compound, symmetry, case, functional, result
MoO₃, No. 63, "(100)-plane biaxial strain: +1.6%, cell clamped out of plane", r²SCAN+rVV10, avg. NN distance r_NN 1.798 angstrom; distance from oxygen to the closest atom in its first coordination shell 1.668 angstrom; longest O–neighbour distance in the first coordination sphere 1.957 angstrom
ordered MgGa₀.₅Al₁.₅O₄, No. 160, "(101̄0)-plane biaxial strain: +2.4%, cell clamped out of plane", HSE06, avg. NN distance r_NN 1.908 angstrom; distance from magnesium to the closest atom in its first coordination shell 1.943 angstrom; longest Mg–neighbour distance in the first coordination sphere 2.080 angstrom
In₆N₄PAs, No. 156, "(0001)-plane biaxial strain: +2%, cell clamped out of plane", r²SCAN, avg. NN distance r_NN 2.254 angstrom; distance from phosphorus to the closest atom in its first coordination shell 2.461 angstrom; longest P–neighbour distance in the first coordination sphere 2.597 angstrom
CsSrBiBr₆, No. 163, in the unit cell of CsCaBiBr₆, HSE06, "avg. NN distance r_NN 2.962 angstrom; ⟨d_NN⟩ (Sr site, 6-fold coordination) 3.025 angstrom"
Mn6ZnSnN2, P4/mmm, "+3% uniaxial strain along [100], other dimensions held", r²SCAN, avg. NN distance r_NN 2.185 angstrom; distance from nitrogen to the closest atom in its first coordination shell 1.989 angstrom; longest N–neighbour distance in the first coordination sphere 2.074 angstrom
ordered TaAlOBr₀.₅Cl₃.₅, No. 1, in the unit cell of Ta₂Ga₂O₂BrCl₇, r²SCAN+rVV10, avg. NN distance r_NN 2.266 angstrom; average Al-site bond length (first coordination sphere) 2.997 angstrom
Fe₂Pd₂Ni₅, No. 12, "(010)-plane biaxial strain: +3%, cell clamped out of plane", PBEsol, avg. NN distance r_NN 2.508 angstrom; distance from iron to the closest atom in its first coordination shell 2.463 angstrom; longest Fe–neighbour distance in the first coordination sphere 2.758 angstrom
W2Co3Al3, P4mm, on the lattice of Ti2Co3Al3, r²SCAN, "avg. NN distance r_NN 2.509 angstrom; ⟨d_NN⟩ (W site, 12-fold coordination) 2.659 angstrom"
Ti₂NbAl₅, No. 139, +6.75% [100]/[001] shear strain, r²SCAN, avg. NN distance r_NN 2.716 angstrom; distance from aluminum to the closest atom in its first coordination shell 2.678 angstrom; longest Al–neighbour distance in the first coordination sphere 2.984 angstrom
NbS, No. 187, "uniaxial [11̄00] strain of +1.5%, laterally clamped", r²SCAN, avg. NN distance r_NN 2.533 angstrom; distance from sulfur to the closest atom in its first coordination shell 2.533 angstrom; longest S–neighbour distance in the first coordination sphere 2.541 angstrom
C7H13ClN2O5, P21/c, +3.6% shear strain between [001] and [010], rVV10, avg. NN distance r_NN 1.196 angstrom; distance from carbon to the closest atom in its first coordination shell 1.090 angstrom
Fe3N, P6322, spins up-down-up-down, PBEsol, avg. NN distance r_NN 1.877 angstrom
Sr3Zn2Sn2, Immm, "+3% biaxial strain in the (001) plane, other dimensions held", r²SCAN, avg. NN distance r_NN 2.977 angstrom; distance from zinc to the closest atom in its first coordination shell 2.495 angstrom; longest Zn–neighbour distance in the first coordination sphere 2.740 angstrom
Au6InSb, Pmm2, "+3% uniaxial strain along [100], other dimensions held", r²SCAN, avg. NN distance r_NN 2.894 angstrom; distance from antimony to the closest atom in its first coordination shell 2.853 angstrom; longest Sb–neighbour distance in the first coordination sphere 3.123 angstrom
CuIn₂PtO₆, No. 146, in the unit cell of CuBi₂PtO₆, PBEsol, "avg. NN distance r_NN 2.083 angstrom; ⟨d_NN⟩ (In site, 6-fold coordination) 2.252 angstrom"
Tl₂O, No. 166, "uniaxial [112̄0] strain of +1.5%, laterally clamped", r²SCAN+D3(BJ), avg. NN distance r_NN 2.527 angstrom; distance from thallium to the closest atom in its first coordination shell 2.527 angstrom; longest Tl–neighbour distance in the first coordination sphere 2.550 angstrom